Simulation summary

Q: What does HSE06 give for GaSc3O6 (P-3m1, No. 164) (in the Sc3InO6 lattice)?
A: The mean nearest-neighbor separation is 2.083 angstrom and the mean distance between the gallium site and the 6 closest atoms is 2.173 angstrom.

Task: estimate the PBEsol result for SnTa (I4/mmm, No. 139) (in the VSn lattice).
Answer: mean nearest-neighbor separation 2.656 angstrom and mean distance between the tantalum site and the 13 closest atoms 2.894 angstrom

Q: What does HSE06 give for Pb6S2Te3Se (Cm, No. 8) (remark: doubtful: the cells may differ in a second way, such as a distortion that only some of them made, so their differences needn't come from the stated change)?
A: The mean nearest-neighbor separation is 3.024 angstrom.

Task: estimate the r2SCAN result for magnesium metavanadate (C2/m, No. 12) (+1.6% (001) biaxial strain, out-of-plane dimension fixed) (remark: doubtful: this method may have relaxed the cell to another structure than the given one).
Answer: mean nearest-neighbor separation 1.736 angstrom, shortest center-to-vertex distance in the O coordination polyhedron 1.628 angstrom and largest O–ligand distance in the first coordination shell 2.310 angstrom

Q: What does HSE06 give for AsNO (I212121, No. 24) (in the PNO lattice)?
A: The mean nearest-neighbor separation is 1.724 angstrom and the mean distance between the arsenic site and the 4 closest atoms is 1.727 angstrom.

Q: What does r2SCAN give for Sc2Ti2O7 (C2/m) (on the lattice of Sc2Si2O7)?
A: The mean nearest-neighbor separation is 1.819 angstrom and the mean distance between the titanium site and the 4 closest atoms is 1.783 angstrom.

Q: What does r2SCAN give for In4P3Bi (P-43m, No. 215) (in the In4As3Bi lattice)?
A: The mean nearest-neighbor separation is 2.694 angstrom and the mean distance between the phosphorus site and the 4 closest atoms is 2.669 angstrom.

Task: estimate the r2SCAN result for sinoite (disilicon dinitride oxide) (under +1.12% shear between [001] and [100]).
Answer: mean nearest-neighbor separation 1.663 angstrom, shortest center-to-vertex distance in the Si coordination polyhedron 1.624 angstrom and largest Si–ligand distance in the first coordination shell 1.730 angstrom

Q: What does r2SCAN give for NbTa2AsB2 (Amm2, No. 38) (in the Ta2NbAsP2 lattice)?
A: The mean nearest-neighbor separation is 2.452 angstrom and the mean distance between the boron site and the 6 closest atoms is 2.501 angstrom.

Task: estimate the r2SCAN result for ordered Sn0.5Ge0.5 (Cmcm, No. 63) (in the AlGe lattice).
Answer: mean nearest-neighbor separation 2.815 angstrom and mean distance between the tin site and the 4 closest atoms 2.892 angstrom

Task: estimate the r2SCAN result for NiLa2Sb (Amm2, No. 38) (in the Sc2NiSb lattice).
Answer: mean nearest-neighbor separation 2.576 angstrom and mean first-shell distance ⟨R⟩ for the La site 2.950 angstrom

Task: estimate the r2SCAN result for RbC (P-62m, No. 189) (in the CsC lattice).
Answer: mean nearest-neighbor separation 2.304 angstrom and mean distance between the rubidium site and the 6 closest atoms 3.386 angstrom

Task: estimate the r2SCAN result for AlZn2AuTe4 (I-42m, No. 121) (in the AgZn2AlTe4 lattice).
Answer: mean nearest-neighbor separation 2.662 angstrom and mean distance between the gold site and the 4 closest atoms 2.746 angstrom

Task: estimate the r2SCAN result for cobalt monosilicide (Immm, No. 71) (under +2.25% shear between [010] and [001]).
Answer: mean nearest-neighbor separation 2.287 angstrom, shortest center-to-vertex distance in the Si coordination polyhedron 2.287 angstrom and largest Si–ligand distance in the first coordination shell 2.468 angstrom

Q: What does r2SCAN give for Sn2CuNiCo (P3m1, No. 156) (in the CoNiCuAl2 lattice)?
A: The mean nearest-neighbor separation is 2.358 angstrom and the mean first-shell distance ⟨R⟩ for the Sn site is 2.467 angstrom.

Task: estimate the HSE06 result for ordered Mo0.25W0.75O3 (Pm, No. 6) (+1.6% (001) biaxial strain, out-of-plane dimension fixed).
Answer: mean nearest-neighbor separation 1.781 angstrom

Q: What does r2SCAN give for CoHf2N (Cmcm, No. 63) (under uniaxial strain of -2.4% in the [010] direction, other dimensions fixed)?
A: The mean nearest-neighbor separation is 2.290 angstrom, the shortest center-to-vertex distance in the Co coordination polyhedron is 2.450 angstrom and the largest Co–ligand distance in the first coordination shell is 2.819 angstrom.

Task: estimate the r2SCAN result for Sr2OPo (P4/nmm, No. 129) (under +4.5% shear between [001] and [110]).
Answer: mean nearest-neighbor separation 2.667 angstrom, shortest center-to-vertex distance in the Po coordination polyhedron 3.418 angstrom and largest Po–ligand distance in the first coordination shell 4.124 angstrom

Task: estimate the r2SCAN result for SnSiO3 (R-3) (on the lattice of ZnSiO3) (remark: doubtful: a control may not isolate what it is meant to, or may not be quite as described).
Answer: mean nearest-neighbor separation 1.845 angstrom and mean distance between the tin site and the 3 closest atoms 2.304 angstrom

Task: estimate the r²SCAN+D3(BJ) result for 1T-zirconium(IV) telluride (P-3m1, No. 164) (under uniaxial strain of +3% in the [11-20] direction, other dimensions fixed).
Answer: mean nearest-neighbor separation 2.901 angstrom, shortest center-to-vertex distance in the Te coordination polyhedron 2.901 angstrom and largest Te–ligand distance in the first coordination shell 2.922 angstrom

Task: estimate the r2SCAN result for indium monophosphide (under +3.6% shear between [110] and [001]).
Answer: mean nearest-neighbor separation 2.544 angstrom, shortest center-to-vertex distance in the In coordination polyhedron 2.544 angstrom and largest In–ligand distance in the first coordination shell 2.573 angstrom

Q: What does r2SCAN give for Tl2SrBa2AsP3 (Cm, No. 8) (in the Ba2SrIn2AsP3 lattice)?
A: The mean nearest-neighbor separation is 2.832 angstrom and the mean distance between the thallium site and the 4 closest atoms is 2.722 angstrom.

Q: What does r2SCAN give for CsCaLaCl6 (P312) (on the lattice of CsCaLaBr6)?
A: The mean nearest-neighbor separation is 2.920 angstrom and the mean distance between the chlorine site and the 2 closest atoms is 2.821 angstrom.

Task: estimate the r2SCAN result for AlTiY (P4/nmm, No. 129) (in the YHfAl lattice).
Answer: mean nearest-neighbor separation 2.941 angstrom and mean distance between the titanium site and the 8 closest atoms 2.941 angstrom